Calculations on *NH₂ → *NH + *H on theta-CuAl₂(001) (Al-terminated) with optB88-vdW//rev-vdW-DF2 (remark: the same calculation in rev-vdW-DF2 missed its lab check) yield an activation barrier from the adsorbed reactant of 1.17 eV.

With HSE06, we obtain for Se substituting for O in monoclinic hafnium dioxide (on the O site with 3 Hf neighbours at a mean 2.08 Å, net spin 1 μB at charge +3 and 0 μB at charge +2) (remark: it has rearranged away from the named sites; one charge is never the lowest (negative U); the host also self-traps holes; such energies were too low in their lab check) a vertical emission energy if radiative (hole capture at charge +2) of 0.16 eV and a vertical photoionization energy (hole release from charge +3) of 2.32 eV.

Calculations on gaseous CFBr2I (name: dibromofluoroiodomethane) with CCSD(T)//ωB97X-D3(BJ) (remark: not checked against measurements) yield a vertical electron affinity of 0.71 eV, an adiabatic electron affinity of 1.67 eV and an anion vertical detachment energy of 2.55 eV.

Calculations on the aqueous cleavage of the Si-Si bond of Si(OH)3-SiH2BH3⁻ (a cluster model of boron-doped silicon) by HF (3 further explicit waters, etchant at 1 mol/L, associative path) with LC-ωPBE-D3(BJ)/SMD//B3LYP-D4 (remark: this method missed its lab check; the change with temperature is unreliable) yield a log10 of the Eyring rate per bond in s⁻¹ (80 °C, 1 mol/L of etchant) of -16.9.

Calculations on P substituting for Si adjacent to a native C interstitial in 4H-carborundum (4H polytype, charge -1, C1 but nearly Cs symmetry, local vibrational mode: the 2nd highest of 3, shared by the defect's C and P) with HSE06 at r2SCAN's lattice yield a harmonic wavenumber of 1062 cm-1.

Calculations on the reaction Si3H8* + Br* → SiH3SiH2SiH2* + HBr* on Si-terminated ZrSi2(021) (axes c < a < b) with r2SCAN+rVV10//rev-vdW-DF2 (remark: not checked against measurements; a pose with a barely broken bond is lower) yield a reaction energy (each species adsorbed separately) of 0.63 eV.

With PBEsol, we obtain for sphalerite-type AlN with Cr occupying 33.3% of the cation sublattice (stress-free, one quasi-random Al32Cr16N48 cell) (remark: not checked against measurements; an electronic state is unsure) a lattice constant a of 4.387 Å.

Calculations on a single Cu adatom at a close-packed step on Cu(100) with Zn in every other edge site with transition-state theory on r2SCAN+rVV10 (remark: this method missed its lab check on barriers; the added element's arrangement is assumed) yield a rate per path of descending the step by a hop (25 °C) of 0.0048 s⁻¹, a rate per path of descending the step by a hop (100 °C) of 4.8 s⁻¹, a rate per path of descending the step by a hop (250 °C) of 13000 s⁻¹ and a rate per path of descending the step by a hop (400 °C) of 980000 s⁻¹.

Calculations on the reaction [Fe(H₂O)₆]²⁺ + C₃H₃N₂⁻ ⇌ [Fe(C₃H₄N₂)(OH)(H₂O)₄]⁺ + H₂O in aqueous solution (ligand, in any protonation state: pyrazole) with ωB97M-V/SMD//B3LYP-D4 with 12 explicit outer waters (remark: this method missed its lab check; the method's mean absolute error on like measurements is 1.8 log units) yield a log10 of the binding constant at 25 °C of 10.0 and a standard Gibbs energy of reaction at 25 °C of -57.0 kJ/mol.

Calculations on gaseous Si(nPr)⁻ (triplet, anion of: propylsilicon) with PBE0-D3(BJ)//ωB97X-D3(BJ) (remark: the singlet is spin-contaminated, so the true gap is probably about twice this) yield an electronic energy of the singlet relative to the triplet of 0.21 eV.

Calculations on a Ti substitutional in diamond-cubic germanium (space group Fd3̄m, cubic) with DD-RSH-CAM (remark: an unsure finite-size correction; a charge may not be stable; this method missed its lab check on levels) yield a zero phonon line (hole capture at charge -1) of 0.53 eV.

Calculations on t-HfO₂:Ca (P42/nmc) with 3.12% Ca on the cation sublattice and 1.56% charge-compensating V_O on the O sublattice (clamped to the polar phase's (111) plane at +1% biaxial strain, in its own lowest orientation, one quasi-random Hf31CaO63 cell) with r2SCAN+rVV10 (remark: the tetragonal cell is distorted, and is tetragonal only on average) yield an effective coordination number of Ca of 6.8, a mean bond length of Ca of 2.323 Å, an effective coordination number of Hf of 6.5, a mean bond length of Hf of 2.128 Å, an effective coordination number of O of 3.4 and a mean bond length of O of 2.133 Å.